Crystal  Symmetry  System  Functional  Remark  Result
LiSrMnBr6  P312  -  hybrid DFT (HSE06)  -  calculated band gap 0.33 eV
Lu3Ga5O12 garnet  -  point defect Mn_Ga, position 24d, fractional coordinates 0.38, 0, 0.25, growth limit with the lowest E_form for this defect  r2SCAN with HSE06 band edges  -  formation energy with Fermi level in mid gap 1.03 eV
chalcopyrite ZnSnN2  I-42d  Sn on Zn's site, in equilibrium with the phases into which the crystal would decompose  r2SCAN with HSE06 band edges  further charges may be stable  formation energy with Fermi level at valence band top (charge 0) 0.45 eV
trigonal CoCr4Te8  P-3m1, trigonal  -  r2SCAN with spin–orbit coupling  -  magnetic anisotropy constant 0.98 MJ/m³; magnetic anisotropy energy 0.40 meV per magnetic atom; magnetic anisotropy field 5.9 T; magnetic hardness parameter 2.68; bound on the energy product 34 kJ/m³
orthorhombic Ca2AuN  Cmcm, orthorhombic  mobile holes (h⁺)  r2SCAN with spin–orbit coupling  The undoped crystal's own electrons and holes change the coefficient by 10 μV/K or more up to 10²⁰ per cm³ at 300 K, up to 10²⁰ at 600 K and up to 10²¹ at 900 K, and the second set's often at heavier doping and lower temperature too. Those values, of which some even have their sign reversed, hang on the overlap, and on giving electrons and holes the same relaxation time. r2SCAN can close a real gap. HSE06 gives these bands no gap  Seebeck coefficient at 900 K (doping 1e+20 per cm³) -1 μV/K
K2ZnSi2O6  C2221  -  DFT (r2SCAN)  signs depend on the cell's orientation  second-harmonic coefficient (d14) -0.06 pm/V
CuAu-type copper indium diselenide  -  -  HSE06 with spin–orbit coupling  -  undoped Seebeck coefficient (a, 600 K) -398 μV/K; undoped Seebeck coefficient (a, 900 K) -254 μV/K; undoped Seebeck coefficient (c, 600 K) -408 μV/K; undoped Seebeck coefficient (c, 900 K) -264 μV/K
amorphous Sb25Se75  -  -  r2SCAN+D3  a learned potential made the glass; the network and its density may be an artifact of the potential  calculated gap without tail states 1.491 eV
orthorhombic MgTaIr2  Pmmm, orthorhombic  -  DFT (r2SCAN)  -  field gradient Vzz (Ir) 16.3 ×10²¹ V/m²; field gradient's asymmetry (Ir) 0.59; quadrupole coupling size (Ir) 322 MHz; highest NQR line (Ir) 170 MHz
LaCo2Al  P63/mmc  -  r2SCAN with spin–orbit coupling  -  magnetic anisotropy constant -1.30 MJ/m³; magnetic anisotropy energy -0.32 meV per magnetic atom
triclinic PdAuF6  P-1, triclinic  -  DFT (r2SCAN)  -  field gradient Vzz (Au) -30.2 ×10²¹ V/m²; field gradient's asymmetry (Au) 0.18; quadrupole coupling size (Au) 400 MHz; highest NQR line (Au) 201 MHz
hexagonal Hf5Ga3  P6_3/mcm, hexagonal  -  DFT (r2SCAN)  -  states at Fermi level with spin-orbit coupling 0.68 per eV per atom